Rb2Te5 [C2/m], (001) surface, 5.1 Å film by HSE12 => electron affinity 2.4 eV